Calculated properties

low-cristobalite SiO2(101) (single-silanol coverage: 4.9 nm⁻²), band of the antisymmetric C-H stretch of CH3 bonded to N (the higher in wavenumber of 2 such; 5 modes per cell) at the reacting site after the step Hf-O-H* + Hf(NMe2)4 → Hf-O-Hf(NMe2)3* + HNMe2 (earlier: HfCl4 binds at O-H and loses Cl as HCl, then H2O replaces the grafted group's Cl with OH, releasing HCl (three times)), supercell cross-section 1.6 nm²; r2SCAN+rVV10 (remark: not checked against measurements; the product may have lower forms); out-of-plane IR intensity per cell: 24 km/mol